[ωB97M-V//ωB97X-D3(BJ)] gaseous TaCl2Br, name: bromodichlorotantalum (remark: a ground state's spin is unsure): weight of Ta-centered 5d orbitals in the vertical-ionization hole orbital = 75 %, weight of Br-centered 4p orbitals in the vertical-ionization hole orbital = 15 %, weight of Cl-centered 3p orbitals in the vertical-ionization hole orbital = 5 %, portion of the vertically ionised orbital falling outside the shells occupied in the free atoms = 5 %, r.m.s. radius of the orbital that loses an electron on vertical ionisation = 1.6 Å
[r2SCAN+rVV10//rev-vdW-DF2] surface dissociation step Ti(C6H6)(NH3)* + * → Ti(C6H6)(NH2)* + H* on N/Ti-terminated TiN(100) (remark: the same calculation in rev-vdW-DF2 missed its lab check): forward barrier Ea,fwd, referenced to the adsorbed reactant = 0.38 eV
[non-spin-polarized r2SCAN+rVV10//rev-vdW-DF2 in VASP] elementary step RuO4* + * → RuO3* + O* on Ru(10-15) (remark: the same calculation in rev-vdW-DF2 missed its lab check; these minima needn't be the lowest): forward barrier height from the neighbouring reactant-side minimum to the transition state = 0.103 eV, ETS − E(local minimum just after the TS) = 0.190 eV
[PBE0-D3(BJ)] gas-phase reaction SnCl4(OMe2) → SnCl4 + Me2O: r(Sn-O), leaving ligand, reactant geometry = 2.486 Å, total Mayer-Wiberg bond order to the leaving ligand = 0.18, relaxed stretching force constant of the bond being broken = 21 N/m, Bader fragment charge of the leaving ligand before dissociation = 0.04 e, De to unrelaxed fragments = 72 kJ mol⁻¹
[DFT-r2SCAN] amorphous phase of In-Ga-Zn-O with 2:1:2 cation stoichiometry, O atom (bonded to 4 In; 3.66 Å from the defect) at an O vacancy (charge 0; the missing O was bonded to 2 In, 1 Ga and 1 Zn; nearest metals Zn at 1.5 Å, In at 1.9 Å, Ga at 2.5 Å, In at 2.6 Å and Zn at 3.1 Å) (remark: such values missed their lab check; a learned potential made the glass): ¹⁷O quadrupolar coupling constant C_Q = 1.79 MHz, electric field gradient asymmetry parameter = 0.41
[PBEsol on rescaled r2SCAN geometries] NiSi2 (space group Fm-3m, No. 225), unsupported (100) film with a thickness of 1.79 nm, made, 13 atomic layers, both faces Si-terminated (remark: this method missed its lab check on elements' work functions): electron work function = 4.81 eV
[DFT-HSE06] interstitial S inside the layer in free-standing monolayer GaS (remark: the same atoms are lower as another defect; such values missed their lab check): double acceptor level (-/2-) above Ev = 3.62 eV, double acceptor level (-/2-) below Ec = -0.38 eV, defect level ε(-1/-2) with respect to the vacuum level = -3.15 eV
[DFT-HSE06] H interstitial near the m-HfO2(001)/a-SiO2 interface, 3.4 Å into the amorphous SiO2 from interface 2, bonded to 1 O at charge +1, bonded to 1 Si at charge -1 (remark: one site in one model; a metastable level; its depth differs with its charge; this method missed its lab check): +1/0 transition energy with respect to the valence-band top of monoclinic HfO2 = 5.57 eV, (+1/0) charge transition level below the CBM of monoclinic HfO2 = 0.11 eV, trap energy ET − EV for the +1/0 transition, with respect to the a-SiO2 valence band = 6.18 eV, (+1/0) charge transition level below the CBM of amorphous SiO2 = 1.29 eV